Computed values

In experiments on unstrained HfO2 (monoclinic, P21/c), the band gap is 5.7 eV. Calculations on HfO2 in Pca21 (+2% biaxial strain in the (001) plane) with HSE06@PBE yield a theoretical energy band gap of 6.3 eV. In the lab, unstrained CuI (γ, zincblende, F-43m) shows a band gap of 3.12 eV (0 K, direct). With rSCAN, we obtain for gamma-CuI in F-43m (+2% biaxial strain in the (111) plane, other dimensions held) a theoretical energy band gap of 1.4 eV.